{"compound": "Si vacancy near the SiO₂ interface on both polar faces of 4H-SiC (model 3)", "system": "3.2 Å into the 4H-SiC from interface 1, the Si face, (0001), of 4H-SiC against SiO2, at a site bonded to 4 C", "method": "DFT-HSE06", "remark": "one site in one model; this method missed its lab check", "fixed-geometry -2 → -3 level above the valence-band edge of 4H-SiC [eV]": 3.16, "E_rel (q: -2 → -3, after the vertical transition) [eV]": 0.36, "fixed-geometry -3 → -2 level above the valence-band edge of 4H-SiC [eV]": 2.44, "E_rel (q: -3 → -2, after the vertical transition) [eV]": 0.35, "ΔQ between the relaxed geometries of charge states -2 and -3 [amu^½ Å]": 0.8}